Relaxed structures from a DFT study of these cases:
- an O vacancy with added 2 H near the interface of monoclinic HfO2(001) on amorphous SiO2
- an O vacancy near the interface of monoclinic HfO2(001) on amorphous SiO2

They can include metastable forms and reference structures, such as a clean host or a free molecule. Learned potentials proposed many of the starting structures, and made any amorphous part.

A periodic cell (H2Hf50O177Si39, charge -1, net moment 1 μB), relaxed in r2SCAN:
268
Lattice="11.4649 0 0 0.1224 11.5557 0 0 0 26.6217" pbc="T T T"
O 0.522 4.074 0.048
O 10.477 1.829 0.103
O 2.859 8.638 0.084
O 7.929 8.833 0.121
O 3.433 11.313 0.071
O 1.148 6.726 0.191
O 6.147 4.164 0.294
O 2.76 2.289 0.503
O 9.639 5.289 0.526
O 0.568 9.306 0.509
O 7.43 0.246 0.629
O 5.433 7.031 0.748
Hf 5.651 11.4 0.727
Hf 3.527 6.783 0.964
Hf 9.98 9.014 0.99
Hf 0.765 2.225 1.225
Hf 7.753 4.48 1.241
Hf 9.102 0.777 1.411
Hf 4.723 3.194 1.393
Hf 2.396 10.096 1.547
Hf 0.123 5.577 1.587
O 3.606 4.895 1.74
Hf 6.813 7.975 1.689
O 1.174 0.307 1.762
O 8.299 2.676 1.807
O 5.881 9.731 1.916
O 10.617 7.346 1.995
O 5.47 1.443 2.364
O 7.737 6.158 2.448
O 10.117 10.682 2.395
O 0.905 3.765 2.539
O 3.284 8.358 2.559
O 10.8 1.74 2.737
O 8.605 8.66 2.739
O 3.873 10.973 2.729
O 6.286 4.009 2.814
O 1.678 6.272 2.804
O 3.545 2.855 3.227
O 10.323 5.111 3.227
O 8.125 0.546 3.296
O 1.243 9.738 3.266
O 5.875 7.569 3.494
Hf 0.199 -0.001 3.658
Hf 7.13 2.286 3.701
Hf 2.614 4.615 3.7
Hf 9.484 6.965 3.721
Hf 4.836 9.352 3.761
Hf 3.963 1.042 4.033
Hf 1.762 7.931 4.132
Hf 8.647 10.292 4.127
Hf 10.855 3.347 4.16
Hf 6.311 5.679 4.173
O 1.923 0.799 4.383
O 8.851 3.028 4.497
O 4.315 5.381 4.466
O 6.65 10 4.502
O 11.209 7.555 4.557
O 5.854 1.304 5.041
O 10.54 10.546 5.039
O 1.308 3.635 5.093
O 8.23 5.9 5.089
O 3.64 8.235 5.146
O 11.14 1.466 5.334
O 4.324 10.741 5.299
O 6.597 3.768 5.376
O 2.058 6.076 5.403
O 8.926 8.384 5.408
O 3.583 2.038 5.904
O 1.346 8.961 5.904
O 10.499 4.37 5.961
O 5.962 6.564 6.037
O 8.274 11.271 5.958
Hf 1.58 1.733 6.288
Hf 8.475 4.044 6.343
Hf 6.25 10.96 6.343
Hf 3.923 6.365 6.38
Hf 10.845 8.615 6.357
Hf 9.898 0.411 6.721
Hf 5.303 2.753 6.719
H 6.138 8.934 6.746
Hf 3.106 9.653 6.73
Hf 0.779 5.06 6.789
Hf 7.712 7.278 6.822
O 2.077 11.432 7.004
O 8.963 2.232 7.122
O 4.366 4.54 7.135
O 11.323 6.849 7.228
O 10.872 10.273 7.631
O 6.204 1.101 7.663
O 1.658 3.348 7.707
O 8.606 5.64 7.761
O 3.992 7.955 7.758
O 4.635 10.599 7.88
O 0.094 1.3 7.953
O 7.023 3.651 7.989
O 2.447 5.918 8.031
H 6.98 10.293 7.977
O 9.37 8.174 8.062
O 4.274 2.446 8.547
O 1.985 9.3 8.484
O 8.867 0.11 8.559
O 11.173 4.708 8.626
O 6.625 7.011 8.601
Hf 5.819 8.924 8.755
Hf 7.911 1.889 8.909
Hf 1.087 11.106 8.869
Hf 3.333 4.219 8.977
Hf 10.271 6.521 9.094
Hf 4.725 0.595 9.281
Hf 0.173 2.895 9.375
Hf 7.113 5.226 9.428
Hf 2.552 7.58 9.434
Hf 9.347 9.834 9.37
O 2.704 0.27 9.653
O 9.647 2.461 9.872
O 5.111 4.907 9.86
O 0.563 7.114 9.914
O 7.472 9.303 9.944
O 6.621 0.854 10.249
O 11.241 10.123 10.19
O 2.036 3.184 10.303
O 8.982 5.375 10.387
O 4.449 7.753 10.399
O 0.467 0.995 10.547
O 7.336 3.314 10.533
O 5.211 10.275 10.464
O 2.843 5.612 10.626
O 9.732 7.885 10.78
O 4.332 1.622 11.071
O 2.128 8.874 11.076
O 8.971 10.978 11.147
O 11.274 3.881 11.268
Hf 2.331 1.21 11.519
O 6.745 6.175 11.515
Hf 9.228 3.649 11.584
Hf 4.731 5.981 11.595
Hf 7.093 10.417 11.647
Hf 0.144 8.266 11.704
Hf 6.148 2.196 11.787
Hf 3.895 9.475 11.825
Hf 10.761 11.546 11.824
Hf 1.581 4.606 12.025
O 3.044 11.14 12.33
Hf 8.444 7.06 12.416
O 5.034 3.856 12.486
O 1.49 6.905 12.561
O 7.647 8.817 12.577
O 11.04 9.854 12.709
O 9.659 1.654 12.808
O 2.556 2.903 12.839
O 7.215 0.676 12.893
O 7.635 3.084 13.043
O 4.021 7.776 13.009
O 9.398 4.954 13.09
O 5.461 10.498 13.081
O 0.711 0.668 13.151
O 10.518 7.102 13.228
O 3.329 5.434 13.255
Si 4.018 3.105 13.527
O 4.785 1.593 13.612
Si 8.264 1.712 13.643
Si 2.744 6.919 13.579
O 0.522 4.81 13.669
Si 10.625 5.6 13.952
Si 5.034 0.041 14.23
O 1.606 9.828 14.273
O 8.098 6.866 14.404
Si 0.831 11.29 14.459
O 3.888 3.529 15.041
O 2.311 7.406 15.07
O 3.927 11.042 15.082
O 10.786 11.027 15.053
O 8.204 1.683 15.272
O 6.141 0.23 15.387
Si 1.613 8.797 15.535
O 10.432 5.375 15.556
O 8.957 9.104 15.558
O 1.514 0.41 15.723
Si 8.24 7.647 15.783
O 11.528 8.643 15.957
Si 10.349 9.774 15.995
Si 6.89 1.379 16.221
Si 2.9 11.121 16.306
O 5.991 2.731 16.424
O 6.778 7.837 16.432
Si 4.602 3.583 16.471
O 2.446 9.596 16.692
O 4.785 5.157 16.776
O 9.054 6.905 17.009
Si 10.275 5.854 17.085
O 3.526 2.973 17.504
O 10.228 10.334 17.494
O 3.415 0.319 17.577
O 0.175 6.569 17.584
O 7.208 0.785 17.694
O 4.576 7.71 17.665
Si 6.088 8.317 17.79
Si 4.214 6.145 17.929
O 6.321 9.906 17.864
O 2.637 5.979 18.138
O 10.029 4.694 18.24
Si 3.08 1.696 18.369
O 1.504 1.72 18.701
Si 7.034 11.089 18.708
Si 1.222 6.371 18.787
Si 10.066 10.591 19.062
O 6.654 7.711 19.202
O 4.994 5.659 19.26
O 10.745 0.38 19.448
O 8.469 10.695 19.374
O 1.364 7.728 19.636
O 3.98 1.746 19.695
Si 10.72 4.393 19.707
O 0.667 5.192 19.747
Si 0.388 1.477 19.853
O 10.76 9.385 19.903
O 5.946 11.392 19.864
O 11.021 2.843 20.006
Si 6.149 6.441 20.066
O 7.394 5.467 20.335
Si 0.74 8.929 20.49
O 1.824 10.146 20.453
Si 4.824 0.798 20.685
O 9.804 4.875 20.956
O 1.187 1.017 21.21
O 5.848 1.721 21.513
O 5.463 6.828 21.494
O 3.683 0.005 21.56
Si 8.332 5.026 21.575
Si 2.199 11.252 21.593
O 5.217 4.197 21.982
O 0.552 8.49 22.043
O 7.748 3.606 22.163
Si 6.245 3.008 22.383
Si 5.024 5.7 22.572
O 8.289 6.204 22.712
O 1.71 10.616 23.025
O 3.531 5.83 23.108
Si 0.735 9.338 23.409
O 6.052 2.48 23.909
O 5.992 5.817 23.863
O 10.757 9.814 23.937
Si 7.377 6.604 24.014
O 10.1 0.695 24.329
O 7.082 8.163 24.276
O 11.218 2.976 24.412
O 1.69 4.673 24.352
O 8.256 10.4 24.503
O 3.521 1.431 24.582
Si 3.199 5.175 24.566
O 1.319 8.405 24.589
O 10.691 5.492 24.752
Si 9.785 10.757 24.805
Si 4.797 2.43 24.91
O 4.127 3.889 24.928
Si 0.315 4.35 25.064
Si 11.072 1.601 25.205
O 8.129 6.019 25.327
Si 7.249 9.412 25.319
O 1.11 1.052 25.647
O 3.429 6.223 25.712
O 5.918 10.193 25.744
Si 9.677 6.212 25.783
Si 2.742 1.085 25.969
O 10.125 7.725 25.996
Si 1.358 8.212 26.191
O 5.203 1.829 26.377
O 9.958 10.756 26.419

A periodic cell (H2Hf50O177Si39, charge +2), relaxed in r2SCAN:
268
Lattice="11.4649 0 0 0.1224 11.5557 0 0 0 26.6217" pbc="T T T"
O 0.526 4.085 0.037
O 10.467 1.845 0.095
O 2.874 8.654 0.07
O 7.942 8.851 0.115
O 3.429 11.329 0.083
O 1.18 6.74 0.208
O 6.13 4.174 0.299
O 2.769 2.302 0.51
O 9.64 5.296 0.534
O 0.581 9.312 0.497
O 7.435 0.271 0.619
O 5.476 7.047 0.698
Hf 5.666 11.41 0.662
Hf 3.569 6.798 0.889
Hf 9.991 9.021 0.958
Hf 0.764 2.242 1.198
Hf 7.745 4.502 1.223
Hf 9.114 0.784 1.386
Hf 4.697 3.206 1.361
Hf 2.386 10.105 1.523
Hf 0.127 5.587 1.56
Hf 6.823 8.004 1.662
O 1.168 0.318 1.771
O 8.281 2.69 1.817
O 3.605 4.935 1.754
O 5.88 9.757 1.923
O 10.624 7.36 2.006
O 5.457 1.474 2.372
O 10.113 10.697 2.405
O 0.902 3.78 2.533
O 7.739 6.176 2.46
O 3.271 8.364 2.553
O 10.795 1.756 2.733
O 8.605 8.672 2.739
O 6.285 4.045 2.818
O 1.636 6.277 2.845
O 3.844 10.975 2.76
O 3.517 2.869 3.213
O 10.312 5.117 3.23
O 8.103 0.54 3.297
O 1.23 9.744 3.267
O 5.842 7.567 3.459
Hf 0.191 0.006 3.633
Hf 7.134 2.305 3.649
Hf 2.61 4.637 3.68
Hf 9.494 6.966 3.691
Hf 4.814 9.351 3.722
Hf 3.942 1.069 3.993
Hf 10.855 3.358 4.133
Hf 6.304 5.705 4.15
Hf 1.755 7.943 4.105
Hf 8.649 10.292 4.098
O 1.921 0.801 4.4
O 8.846 3.032 4.502
O 4.317 5.388 4.499
O 11.21 7.573 4.572
O 6.637 9.948 4.55
O 5.861 1.281 5.042
O 10.519 10.548 5.05
O 1.298 3.644 5.096
O 8.209 5.913 5.126
O 3.631 8.255 5.152
O 11.138 1.463 5.337
O 4.338 10.743 5.327
O 6.584 3.773 5.377
O 2.054 6.09 5.428
O 8.923 8.376 5.406
O 3.594 2.069 5.888
O 1.354 8.989 5.922
O 10.488 4.382 5.962
O 5.958 6.677 6.042
O 8.254 11.261 5.971
Hf 6.236 11.083 6.227
Hf 1.586 1.748 6.266
Hf 8.476 4.034 6.321
Hf 10.843 8.625 6.336
Hf 3.917 6.377 6.363
Hf 9.904 0.409 6.701
Hf 5.295 2.791 6.712
Hf 3.093 9.658 6.719
Hf 0.764 5.068 6.771
Hf 7.74 7.274 6.777
O 8.958 2.221 7.124
H 6.766 9.077 7.146
O 2.169 11.463 7.052
O 4.38 4.572 7.161
O 11.3 6.864 7.244
O 6.201 1.099 7.662
O 1.648 3.369 7.708
O 10.879 10.277 7.652
O 8.581 5.647 7.773
O 4.022 7.978 7.762
O 0.099 1.291 7.94
O 4.923 10.478 7.879
O 7.019 3.647 7.993
O 2.438 5.943 8.05
O 9.324 8.196 8.05
O 8.819 0.08 8.537
O 4.253 2.445 8.534
O 2.021 9.306 8.51
O 11.148 4.717 8.632
O 6.667 7.052 8.655
Hf 7.912 1.883 8.884
Hf 1.086 11.12 8.87
Hf 3.312 4.23 8.977
Hf 5.623 8.772 8.98
Hf 10.24 6.514 9.069
Hf 4.689 0.616 9.263
Hf 0.172 2.897 9.361
Hf 7.089 5.208 9.436
Hf 9.388 9.837 9.353
Hf 2.478 7.562 9.455
O 2.719 0.234 9.665
O 7.376 9.513 9.727
O 9.64 2.444 9.857
O 5.098 4.888 9.875
O 0.514 7.127 9.935
O 11.255 10.125 10.205
O 6.589 0.818 10.253
O 2.028 3.178 10.302
O 8.955 5.4 10.436
O 4.431 7.743 10.39
O 0.468 0.987 10.531
O 7.34 3.289 10.523
O 5.107 10.242 10.498
O 2.836 5.611 10.646
O 9.659 7.914 10.783
O 4.333 1.626 11.049
O 2.109 8.853 11.123
O 8.958 10.926 11.147
O 11.257 3.863 11.258
Hf 2.319 1.21 11.526
O 6.716 6.125 11.518
Hf 7.021 10.582 11.509
Hf 9.236 3.587 11.585
Hf 4.705 5.903 11.658
Hf 0.128 8.252 11.744
Hf 6.127 2.233 11.798
Hf 10.759 11.531 11.832
Hf 3.841 9.472 11.917
Hf 1.566 4.583 12.042
Hf 8.511 6.886 12.32
O 7.46 8.755 12.429
O 3.085 11.172 12.377
O 5.006 3.851 12.515
O 1.479 6.874 12.583
O 10.985 9.834 12.714
O 7.216 0.698 12.844
O 9.641 1.663 12.778
O 2.547 2.878 12.837
O 7.627 3.093 13.043
O 4.026 7.704 13.002
O 0.717 0.64 13.108
O 9.353 4.972 13.068
O 5.526 10.486 13.073
O 10.519 7.055 13.19
O 3.292 5.387 13.286
H 7.086 8.747 13.322
O 4.785 1.573 13.597
Si 3.992 3.072 13.568
Si 2.729 6.883 13.612
Si 8.256 1.72 13.65
O 0.479 4.746 13.658
Si 10.611 5.566 13.961
Si 5.058 0.025 14.241
O 1.616 9.81 14.239
O 8.057 7.002 14.284
Si 0.872 11.292 14.451
O 10.828 11.055 15.043
O 3.849 3.474 15.074
O 2.311 7.408 15.081
O 3.977 10.952 15.071
O 8.215 1.68 15.264
O 6.178 0.237 15.364
O 10.392 5.357 15.54
Si 1.607 8.803 15.537
O 8.966 9.149 15.469
O 1.6 0.435 15.654
Si 8.247 7.695 15.731
O 11.515 8.651 15.916
Si 10.352 9.8 15.977
Si 6.898 1.386 16.238
Si 2.944 11.122 16.298
O 5.998 2.737 16.393
O 6.783 7.883 16.361
Si 4.605 3.584 16.493
O 4.782 5.169 16.725
O 2.424 9.619 16.685
O 9.065 6.938 16.928
Si 10.269 5.868 17.08
O 3.476 0.347 17.531
O 0.184 6.571 17.538
O 10.203 10.332 17.472
O 3.555 2.993 17.551
O 4.595 7.714 17.616
O 7.201 0.787 17.7
Si 6.104 8.321 17.755
O 6.334 9.908 17.84
Si 4.224 6.152 17.899
O 2.645 5.996 18.098
O 10.005 4.725 18.23
Si 3.101 1.691 18.38
O 1.521 1.671 18.671
Si 7.032 11.079 18.715
Si 1.229 6.375 18.756
O 6.689 7.684 19.14
Si 10.065 10.585 19.054
O 5.018 5.652 19.213
O 10.75 0.371 19.424
O 8.47 10.689 19.366
O 1.361 7.728 19.608
O 3.985 1.718 19.71
Si 10.726 4.392 19.686
O 0.672 5.19 19.702
Si 0.396 1.465 19.828
O 11.036 2.838 19.945
O 10.76 9.372 19.874
O 5.94 11.363 19.866
Si 6.175 6.427 20.026
O 7.419 5.457 20.317
O 1.821 10.139 20.446
Si 0.738 8.923 20.473
Si 4.827 0.769 20.701
O 9.825 4.858 20.949
O 1.188 1.015 21.192
O 5.858 1.69 21.523
O 5.482 6.816 21.452
Si 8.35 5.007 21.56
Si 2.194 11.247 21.585
O 3.803 11.542 21.575
O 5.238 4.182 21.958
O 0.539 8.486 22.028
O 7.765 3.586 22.146
Si 6.263 2.992 22.363
Si 5.04 5.69 22.529
O 8.305 6.175 22.712
O 1.694 10.618 23.021
O 3.542 5.806 23.065
Si 0.733 9.331 23.391
O 5.986 5.822 23.841
O 6.062 2.487 23.904
Si 7.381 6.585 23.995
O 10.762 9.796 23.962
O 10.114 0.695 24.321
O 1.696 4.683 24.342
O 7.11 8.151 24.267
O 11.218 2.987 24.401
Si 3.212 5.169 24.522
O 8.261 10.414 24.504
O 3.523 1.431 24.578
O 1.324 8.393 24.575
O 10.695 5.503 24.753
Si 9.794 10.761 24.794
Si 4.802 2.432 24.887
O 4.123 3.887 24.945
Si 0.321 4.359 25.042
Si 11.07 1.616 25.19
O 8.118 6.01 25.335
Si 7.264 9.403 25.29
O 1.108 1.087 25.678
O 3.444 6.23 25.669
O 5.928 10.179 25.734
Si 9.669 6.206 25.774
Si 2.746 1.101 25.962
O 10.129 7.714 26.013
Si 1.374 8.217 26.17
O 5.204 1.83 26.367
O 9.959 10.774 26.423

A periodic cell (H2Hf50O177Si39), relaxed in r2SCAN:
268
Lattice="11.4649 0 0 0.1224 11.5557 0 0 0 26.6217" pbc="T T T"
O 0.519 4.085 0.04
O 10.468 1.843 0.096
O 2.865 8.656 0.065
O 7.939 8.854 0.114
O 3.428 11.33 0.066
O 1.164 6.737 0.199
O 6.144 4.18 0.293
O 2.763 2.305 0.504
O 9.641 5.3 0.529
O 0.574 9.315 0.498
O 7.43 0.272 0.618
O 5.463 7.06 0.691
Hf 5.655 11.418 0.7
Hf 3.56 6.806 0.919
Hf 9.987 9.024 0.973
Hf 0.762 2.242 1.209
Hf 7.753 4.499 1.233
Hf 9.107 0.785 1.397
Hf 4.712 3.215 1.375
Hf 2.387 10.111 1.525
Hf 0.13 5.588 1.575
O 3.615 4.935 1.743
Hf 6.824 7.992 1.668
O 1.168 0.32 1.756
O 8.291 2.689 1.811
O 5.899 9.754 1.917
O 10.624 7.36 1.997
O 5.464 1.471 2.36
O 10.117 10.694 2.395
O 0.91 3.779 2.533
O 7.741 6.174 2.454
O 3.278 8.37 2.539
O 10.797 1.755 2.73
O 8.609 8.668 2.731
O 3.868 10.986 2.719
O 6.291 4.038 2.814
O 1.657 6.282 2.825
O 3.538 2.881 3.213
O 10.321 5.12 3.226
O 8.108 0.542 3.289
O 1.246 9.754 3.265
O 5.843 7.566 3.448
Hf 0.199 0.015 3.645
Hf 7.145 2.311 3.67
Hf 2.616 4.643 3.696
Hf 9.497 6.971 3.708
Hf 4.822 9.358 3.72
Hf 3.95 1.072 3.998
Hf 1.761 7.946 4.118
Hf 8.657 10.29 4.106
Hf 10.866 3.36 4.15
Hf 6.313 5.706 4.166
O 1.93 0.816 4.373
O 8.857 3.033 4.494
O 4.327 5.392 4.484
O 6.644 9.942 4.536
O 11.217 7.574 4.56
O 5.872 1.287 5.024
O 10.53 10.557 5.033
O 1.313 3.651 5.089
O 8.222 5.921 5.113
O 3.641 8.268 5.13
O 11.153 1.47 5.327
O 4.343 10.761 5.287
O 6.601 3.779 5.371
O 2.066 6.097 5.411
O 8.935 8.384 5.39
O 3.606 2.062 5.882
O 1.363 8.975 5.916
O 8.261 11.264 5.947
O 10.5 4.383 5.954
O 5.967 6.683 6.025
Hf 6.242 11.082 6.227
Hf 1.595 1.75 6.281
Hf 8.486 4.03 6.342
Hf 3.925 6.383 6.375
Hf 10.849 8.623 6.354
Hf 9.906 0.411 6.714
Hf 5.303 2.797 6.731
Hf 3.109 9.664 6.719
Hf 0.778 5.068 6.793
Hf 7.747 7.285 6.793
O 2.156 11.457 7.008
O 8.966 2.221 7.115
O 4.398 4.582 7.143
H 6.798 9.102 7.142
O 11.321 6.868 7.239
O 6.209 1.092 7.637
O 10.893 10.278 7.629
O 1.665 3.357 7.694
O 8.59 5.651 7.746
O 4.033 7.985 7.726
O 4.928 10.472 7.811
O 0.1 1.292 7.931
O 7.037 3.643 7.99
O 2.453 5.927 8.032
O 9.332 8.198 8.028
O 8.821 0.073 8.507
O 4.289 2.476 8.53
O 2.041 9.324 8.495
O 11.163 4.704 8.613
O 6.684 7.061 8.637
Hf 7.913 1.875 8.918
Hf 1.094 11.127 8.872
Hf 3.332 4.232 8.995
Hf 5.629 8.794 9.013
Hf 10.241 6.516 9.091
Hf 4.72 0.599 9.267
Hf 0.169 2.89 9.375
Hf 7.114 5.219 9.447
Hf 9.377 9.839 9.385
Hf 2.479 7.571 9.455
O 2.699 0.329 9.59
O 7.377 9.491 9.751
O 9.641 2.428 9.861
O 5.122 4.918 9.851
O 0.546 7.061 9.93
O 6.603 0.845 10.231
O 11.278 10.117 10.179
O 2.024 3.189 10.287
O 4.398 7.697 10.31
O 8.987 5.346 10.367
O 4.997 10.335 10.354
O 0.465 0.982 10.542
O 7.332 3.304 10.534
O 2.86 5.587 10.659
O 9.731 7.886 10.721
O 4.328 1.628 11.036
O 2.149 8.776 11.122
O 8.976 10.947 11.111
O 11.253 3.855 11.252
Hf 2.341 1.171 11.526
O 6.753 6.188 11.513
Hf 9.214 3.614 11.593
Hf 4.745 5.912 11.651
Hf 0.162 8.221 11.724
H 5.876 8.752 11.739
Hf 7.062 10.31 11.706
Hf 6.139 2.154 11.789
Hf 10.758 11.513 11.825
Hf 3.999 9.409 11.883
Hf 1.555 4.565 12.026
O 3.062 11.095 12.273
O 5.045 3.883 12.462
Hf 8.467 7.055 12.464
O 1.473 6.806 12.588
O 7.999 8.912 12.642
O 11.056 9.813 12.688
O 9.655 1.633 12.793
O 2.56 2.876 12.822
O 7.218 0.634 12.879
O 7.625 3.044 13.037
O 4.021 7.606 12.979
O 0.721 0.636 13.147
O 9.371 4.93 13.089
O 5.441 10.555 13.117
O 10.52 7.05 13.223
O 3.288 5.309 13.315
Si 4.001 3.177 13.527
O 4.808 1.655 13.572
Si 8.26 1.671 13.638
Si 2.727 6.818 13.606
O 0.485 4.718 13.672
Si 10.613 5.542 13.96
Si 5.011 0.122 14.242
O 1.616 9.813 14.267
O 8.067 6.852 14.419
Si 0.818 11.264 14.461
O 10.757 10.985 15.003
O 3.896 3.487 15.07
O 2.321 7.387 15.071
O 3.861 11.179 15.055
O 8.211 1.661 15.266
O 6.104 0.28 15.409
Si 1.64 8.791 15.537
O 10.418 5.349 15.561
O 8.974 9.059 15.592
O 1.435 0.375 15.768
Si 8.231 7.619 15.811
O 0.095 8.648 15.979
Si 10.358 9.758 15.999
Si 6.9 1.403 16.237
Si 2.875 11.149 16.316
O 6.033 2.774 16.442
O 6.769 7.832 16.443
Si 4.624 3.594 16.491
O 2.505 9.592 16.667
O 4.78 5.179 16.758
O 9.031 6.851 17.025
Si 10.267 5.819 17.099
O 3.564 2.987 17.54
O 10.247 10.363 17.48
O 3.391 0.335 17.589
O 0.168 6.545 17.581
O 7.216 0.796 17.702
O 4.571 7.723 17.677
Si 6.083 8.328 17.799
Si 4.215 6.155 17.927
O 6.329 9.915 17.858
O 2.638 5.978 18.134
O 10.036 4.66 18.253
Si 3.087 1.714 18.393
O 1.512 1.759 18.722
Si 7.045 11.093 18.709
Si 1.221 6.361 18.784
Si 10.08 10.602 19.053
O 5.007 5.659 19.248
O 6.656 7.723 19.207
O 8.483 10.698 19.364
O 10.763 0.385 19.452
O 1.36 7.723 19.625
O 3.987 1.737 19.719
Si 10.729 4.384 19.725
O 0.675 5.184 19.75
Si 0.399 1.482 19.871
O 10.768 9.387 19.885
O 5.96 11.387 19.871
O 11.024 2.839 20.052
Si 6.156 6.445 20.06
O 7.403 5.474 20.337
Si 0.742 8.926 20.479
O 1.835 10.135 20.455
Si 4.836 0.784 20.698
O 9.814 4.887 20.967
O 1.204 1.007 21.219
O 5.86 1.707 21.531
O 5.466 6.827 21.488
Si 8.339 5.029 21.576
Si 2.213 11.239 21.595
O 3.821 11.541 21.573
O 5.228 4.192 21.977
O 0.541 8.489 22.034
O 7.758 3.606 22.162
Si 6.258 3.006 22.378
Si 5.029 5.696 22.559
O 8.289 6.2 22.724
O 1.718 10.605 23.029
O 3.53 5.816 23.086
Si 0.736 9.333 23.398
O 6.06 2.495 23.914
O 5.982 5.823 23.864
O 10.765 9.814 23.948
Si 7.369 6.603 24.014
O 10.104 0.701 24.321
O 1.688 4.679 24.347
O 7.084 8.166 24.276
O 11.207 2.99 24.404
Si 3.199 5.176 24.545
O 8.259 10.411 24.498
O 3.522 1.443 24.576
O 1.314 8.39 24.578
O 10.687 5.505 24.75
Si 9.79 10.764 24.796
Si 4.799 2.441 24.9
O 4.122 3.897 24.943
Si 0.31 4.361 25.052
Si 11.066 1.616 25.195
O 8.119 6.027 25.34
Si 7.254 9.419 25.305
O 1.107 1.081 25.655
O 3.428 6.237 25.685
O 5.923 10.201 25.74
Si 9.671 6.217 25.779
Si 2.742 1.104 25.961
O 10.128 7.727 26.001
Si 1.365 8.216 26.177
O 5.202 1.84 26.373
O 9.959 10.772 26.417
